NiAs-type CrTe (P63/mmc), +2% uniaxial strain along [11-20] by GGA-PBEsol → net magnetization 1.7 μB/atom; vs observed: unstrained CrTe (P63/mmc): saturation moment per atom 1.2 μB
Li2MnSnS4 (I-42m) by GGA-PBEsol → net magnetization 0.6 μB/atom
Hg2CuTi-type Ti2CoSi, (001) plane strained biaxially by -2% by r²SCAN → net magnetization 0.8 μB/atom
TiAu2 (I4/mmm) by r²SCAN → net magnetization 0.2 μB/atom
Hf2TiCrN4 (P2/m), +1.5% biaxial strain in the (100) plane by GGA-PBEsol → net magnetization 0.0 μB/atom
CrN (I4/mmm), under 2.5 GPa pressure by GGA-PBE → net magnetization 0.0 μB/atom
Mn2GaAlPb2 (P4mm), cell parameters taken from Mn2GaAlSn2 by SCAN → net magnetization 1.1 μB/atom
NbMo2ReS8 (P3m1), (0001) plane strained biaxially by +1.5% by rev-vdW-DF2 → net magnetization 0.0 μB/atom
CoPd2NiAl4 (I4mm) by optB88-vdW → net magnetization 0.1 μB/atom
Co2AsBr (P3m1), under 4 GPa pressure by r²SCAN → net magnetization 0.3 μB/atom
FePtNi6 (P4/mmm), +3.38% [100]/[001] shear strain by GGA-PBE → net magnetization 0.9 μB/atom
B8 FeO (P63/mmc) by GGA-PBE → net magnetization 0.0 μB/atom
V5Si3 (P63/mcm) by GGA-PBEsol (remark: doubtful) → net magnetization 0.0 μB/atom
LaCeBr6 (P-6), -1% [11-20] uniaxial strain by PBE+D3(BJ)+U → net magnetization 0.1 μB/atom
cubic PbVO3 (Pm-3m) by GGA-PBEsol (remark: doubtful) → net magnetization 0.1 μB/atom
Fe13Ge3 (Pm-3m) by TPSS → net magnetization 1.6 μB/atom